According to r²SCAN+U, MnHf(AsO4)2 (space group I-4m2) has an energy above hull of 6 meV/atom, a density of 6.05 g/cm³ and a formation energy with spin-orbit coupling of -2.200 eV/atom. At the r²SCAN+rVV10 level, C$_{26}$H$_{16}$N$_{4}$O$_{4}$ (space group P$\bar{1}$, No. 2) shows a mean electron effective mass of 2.80 electron masses. According to r²SCAN+U, trinickel diborate (space group Pnnm, No. 58) has a largest spin moment within a sphere of 1.71 μB and a best other order less best altermagnet of -3.0 meV per magnetic atom. At the r²SCAN level, PtAg$_{4}$Au$_{7}$ (space group P$\bar{1}$, No. 2) shows a states at the Fermi level per eV per atom of its element (Pt 5d) of 0.29, a states at the Fermi level per eV per atom of its element (Ag 4d) of 0.046 and a states at the Fermi level per eV per atom of its element (Au 5d) of 0.071.